DFT results

compound, symmetry, case, theory, remark, defect pairing energy (negative when pairing is favourable) [eV]
Sr3Ca15Bi2Te16, C2/m, middle pair, PET-OMat-S (machine-learned potential), -, 0.314
Ca3Ta3WN7Cl, Cm, closely spaced dopants, GGA-PBEsol, "doubtful: the cells may differ in a second way, such as a distortion that only some of them made, so their differences needn't come from the stated change", -3.656
Ga9Al16Pb2P18As9, Imm2, middle pair, r²SCAN, "doubtful: the cell, or its vacuum, may be too small for this result", -0.143
CdGa6N2P5, C2, middle pair, HSE, doubtful: it includes the strain energy of another functional's geometry, -0.311
Rb3K3Pd3SiC5, P31m, middle pair, PET-OMat-S (machine-learned potential), -, 0.933
Ta8Nb2C7S, Cc, far configuration, optB88-vdW, doubtful: it includes the strain energy of another functional's geometry, -0.399
Zr10Mo10B2C13, P1, middle pair, vdW-DF2, doubtful: it includes the strain energy of another functional's geometry, 0.309
Mg3Sc5MnSi6, Amm2, closely spaced dopants, SevenNet-l3i5 (machine-learned potential), -, -0.202